Calculated properties

crystal; case; functional; remark; log10 of the uptake rate on TiN(100) over that on Si3N4 at 150 °C; log10 of the uptake rate on TiN(100) over that on Si3N4 at 250 °C; log10 of the uptake rate on TiN(100) over that on Si3N4 at 350 °C
uncovered TiN(100) vs. amorphous Si3N4 functionalized with NH2 at 4.3/nm² and NH at 4.3/nm²; "initial uptake of bis(ethylcyclopentadienyl)ruthenium after the inhibitor 3-hexyne (100 Pa; a layer with a one-molecule gap in each cell wherever it stays), precursor at 10 Pa"; transition-state theory on optB88-vdW//r²SCAN+rVV10 (no better than guessing on published processes); "r2SCAN+rVV10 missed its lab check on sticking probabilities; first steps on ideal surfaces, not a film's selectivity; one patch of a glass that a learned potential made; the slab has a lower form; this approach missed its lab check on selectivity; uptake on Si3N4 is rough; uptake on TiN(100) is rough"; 8.7; 7.1; 6.1